Within DFT-PBEsol, LiInSSe in I212121 is found to have a lowest optical phonon at the zone centre (negative if imaginary) of 70.43 cm⁻¹, a mean electronic relative permittivity of 5.649 and a long-wavelength refractive index (mean over directions) of 2.377.